{"formula": "Ni5V3B12", "sg": "Pm, monoclinic", "xc": "DFT-r2SCAN", "magnetization M [Bohr magnetons per atom]": 0.00}
{"formula": "SiAs2", "sg": "P-421m, tetragonal", "xc": "r2SCAN+rVV10", "magnetization M [Bohr magnetons per atom]": 0.00}